{"formula": "hydrogenated amorphous silicon carbonitride (a-SiCN:H, 39 at.% H, Si36N22C28H54 cell)", "case": "reaction Si-CH3 + HF → Si-F + CH4 of one molecule with one Si-CH3 bond, at one 1.86 Å bond picked for a low transition state, with the attacked Si bonded to 2 N and 2 C, and the leaving C to 3 H and 1 Si at angles of 110°, 111° and 112° to the bond, with the molecule beside it, before it reacts", "xc": "r2SCAN+rVV10", "remark": "the glass is a bond-switching model", "net atomic charge on the attacked Si (Bader) [e]": 2.98, "Bader charge of the leaving carbon [e]": -0.76, "Bader charge of the fluorine from the molecule [e]": -0.79, "Bader charge on the transferred H atom [e]": 0.72}
{"formula": "CH3C(CH3)OH* → CH3C(CH2)OH* + H* on Mo(110)", "xc": "rev-vdW-DF2", "remark": "this method missed its lab check", "activation energy (E_a) relative to the adsorbed reactant state [eV]": 0.33}